Simulation summary

Calculations on RbKMnFe4O9 [Cmcm] with r²SCAN+U yield a mass density of 4.29 g/cm^3 and a formation energy with respect to competing phases of 15 meV atom⁻¹.

With PBEsol, we obtain for La2BiAs [R-3m] (compare: mixture) a PBEsol equilibrium volume of 31.67 Å³/atom and an E_f (PBEsol) of -1.281 eV atom⁻¹.

Calculations on BaPb2I6 [R-3] with vdW-DF-cx yield a magnetization M of 0.0 μB per atom.

With r2SCAN, we obtain for Na5Cd4Pb11 [P4/mmm] a magnetization M of 0.0 μB per atom.

Calculations on Cs2HfW3O12 [R-3m] with HSE06 yield a calculated smallest valence-to-conduction band separation at the same k-point of 4.03 eV.

Calculations on CsCu3CdF12 [P213] with r2SCAN yield a mass density of 3.92 g/cm^3, a formation energy with respect to competing phases of 16 meV atom⁻¹ and a cohesive energy of the solid of 3.40 eV atom⁻¹.

Calculations on CoNbCl6 [P312] with r²SCAN+U yield a calculated smallest valence-to-conduction band separation at the same k-point of 0.53 eV.

Calculations on LuSiH4Cl3 [R-3] with GW (G0W0 from r²SCAN) yield a calculated band gap Eg of 8.4 eV.

Calculations on Mn(OH)3 (manganic hydroxide) [P1] with r²SCAN+U+rVV10 yield a highest magnetic moment on any atom of 3.32 Bohr magnetons, a saturation magnetisation μ_0M_s of 0.00 T and a min(E_non-FM) − EFM of -13 meV per magnetic atom.

Calculations on Th7Ru3 [P63mc] with LDA yield a magnetization M of 0.0 μB per atom.

Calculations on VOF [P21/c] with r2SCAN (remark: the magnetic order is undecided) yield a highest magnetic moment on any atom of 1.53 Bohr magnetons, a saturation magnetisation μ_0M_s of 0.72 T, a magnitude of the spin polarisation of the Fermi-level density of states of 100 % and a min(E_non-FM) − EFM of 2 meV per magnetic atom.

With r2SCAN, we obtain for orthorhombic yttrium orthoferrite a highest magnetic moment on any atom of 3.80 Bohr magnetons, a saturation magnetisation μ_0M_s of 0.00 T and a min(E_non-FM) − EFM of -279 meV per magnetic atom. Measurements on it find a saturation magnetisation of 0.0106 T (orthoferrite (perovskite), 298 K, weak net moment of canted antiferromagnet).

Calculations on LaIr5 [P6/mmm] with PBE yield a magnetization M of 0.0 μB per atom.

With r²SCAN+U (U by linear response), we obtain for NaV2F6 [P4_2/mnm] (element: V) a r2SCAN+U band gap (on-site term only, from r2SCAN linear response) of 3.09 eV.

Calculations on Ag3Au5Se4 [P1] with PBEsol yield a mean atomic volume of 21 Å³/atom.

Calculations on Rb2NiFeO4 [C2] with r²SCAN+U yield a mean atomic volume of 17 Å³/atom.

With r²SCAN+U, we obtain for Li2NiFeO4 [P2/c] a calculated band gap Eg of 0.2 eV.

With r²SCANh, we obtain for SbB2O4F [P3_1] a calculated smallest valence-to-conduction band separation at the same k-point of 5.66 eV, a calculated Eg (with SOC) of 5.50 eV, a mass density of 4.48 g/cm^3 and a formation energy with respect to competing phases of 8 meV atom⁻¹.

Calculations on Ti3V2P3 [P63/mcm] with PBE yield a formation enthalpy of -1.1 eV atom⁻¹.

With r2SCAN, we obtain for α-PbO2-type GeO2 [Pbcn] a mass density of 6.35 g/cm^3, a formation energy with respect to competing phases of 36 meV atom⁻¹ and a cohesive energy of the solid of 4.97 eV atom⁻¹. In experiments on GeO2 (amorphous), the density is 3.6 g/cm³. In experiments on GeO2 (rutile, P42/mnm), the cohesive energy is 340.9 kcal/mol, or 4.928 eV per atom.

Calculations on Cu2SnBr6 [R-3] with vdW-DF3-opt2 yield a mean atomic volume of 27 Å³/atom.

Calculations on Na3Mn2O5 [P-1] with r²SCAN+U yield a mean atomic volume of 11 Å³/atom.

Calculations on S2I [Pban] with r²SCAN+D4 yield a mass density of 2.61 g/cm^3.

With PBE, we obtain for ErOs3Si2 [Imma] (remark: 4f moments left out) a magnetization M of 0.0 μB per atom.